Calculated properties

B4C (Cm), interstitial Mn by hybrid DFT (HSE06) => d_min(Mn–B), q = +2 2.04 Å, d_min(Mn–B), q = +1 2.03 Å, d_min(Mn–B), q = 0 1.95 Å, d_min(Mn–B), q = -1 1.90 Å, d_min(Mn–B), q = -2 1.91 Å